{"compound": "dehydrated amorphous SiO2 with strained, exposed Si sites and 1.4 free OH/nm²", "system": "surface Si atom (bonded to 3 O, and to Cl of the adsorbate; 1.5 Å below the adsorbate-free surface's top heavy atom) beside reacted Si(nPr)Cl3 (split into C3H7Cl2Si (on O) and Cl (on Si)), coverage = 0.69/nm2", "method": "r2SCAN+rVV10", "remark": "one small patch, and a learned potential made the glass; the surface is metastable, as it has a lower form; other products may be lower", "length of the shortest silicon–oxygen bond [angstrom]": 1.61, "maximum Si–O bond length [angstrom]": 1.62, "Si–Cl bond length to the adsorbate [angstrom]": 2.04}